Crystal, Symmetry, System, Functional, Remark, ΔHf [eV/atom]
indium aluminum telluride (InAlTe₃), No. 12, -, r²SCAN+D3(BJ), -, -0.4
AgPbBr3, Pm, -, r²SCAN+rVV10, -, -0.9
Sc3Se2S, Cmcm, -, r²SCAN+rVV10, doubtful: it includes the strain energy of another functional's geometry, -1.9
ordered SrBr₀.₇₅Cl₁.₂₅, No. 6, -, HSE, -, -2.6
MgTiGa6, P4/mmm, -, HSE, doubtful: it includes the strain energy of another functional's geometry, -0.2
intermetallic Ca₃Pd₂Au, No. 123, -, DFT-LDA, doubtful: it includes the strain energy of another functional's geometry, -0.7
Hf5ZrGa3N3, Cm, -, PET-OMAD-S (machine-learned potential), -, -1.2
magnesium copper nitride (Mg₂CuN₂), No. 12, -, r²SCAN+rVV10, -, -0.5
YInSe3, Pnma, -, WC, doubtful: it includes the strain energy of another functional's geometry, -1.1
intermetallic NbPt₂, No. 71, -, optB88-vdW, -, -0.7
B2 O9 S2, No. 5, -, rVV10, -, -1.7
Mg1 O6 S2, No. 146, -, SevenNet-0+D3(BJ) (machine-learned potential), -, -1.7
calcium palladium oxide (CaPdO₃), No. 12, -, r²SCAN, -, -1.5
cesium potassium indium bromide (Cs₂KInBr₄), No. 10, -, DFT-LDA, -, -1.7
Hf3TaRh2, P4/mmm, -, r²SCAN, -, -0.6
ordered In₀.₈Ga₀.₂Sb, No. 44, -, optB88-vdW, doubtful: it includes the strain energy of another functional's geometry, -0.1
magnesium zinc selenide (MgZn₅Se₆), No. 25, -, r²SCAN, -, -0.9
C1 Ti1 V1, No. 164, 4 + 4 superlattice, r²SCAN, -, -0.6
intermetallic MgV₂Ga₄, No. 139, -, PET-OMAD-S (machine-learned potential), -, -0.2
cesium lithium lanthanum iodide (CsLi₂LaI₆), No. 146, -, r²SCAN, -, -1.7
lanthanum palladium phosphide (LaPdP), No. 216, -, r²SCAN, -, -1.1
iron nickel sulfide (FeNi₂S₄), No. 12, -, WC, doubtful: it includes the strain energy of another functional's geometry, -0.4
P1 Sb1 Se2 Te1, No. 8, -, r²SCAN+D3(BJ), -, -0.1
NbPt2Ge3, Pm, -, HSE, -, -0.5
intermetallic ZrNi₄Zn, No. 216, -, MACE-MPA-0 (machine-learned potential), -, -0.4
aluminum silver sulfide (Al₅AgS₈), No. 216, -, PET-MAD-S 1.6 (machine-learned potential), -, -1.2
SrOs2O6, P-31m, -, revTPSS, -, -1.3
Cd1 Pb3 S1 Se3, No. 8, -, vdW-DF3-opt1, doubtful: it includes the strain energy of another functional's geometry, -0.6
I1 La1 O4 Sc2, No. 123, -, MACE-MPA-0 (machine-learned potential), -, -3.2
intermetallic V₃Ag, No. 65, -, r²SCAN, -, 0.1
Ag2 Ge1 S1 Se3 Zn1, No. 8, -, HSE, -, -0.4
hafnium tin sulfide (HfSnS₄), No. 82, -, mBEEF, -, -0.9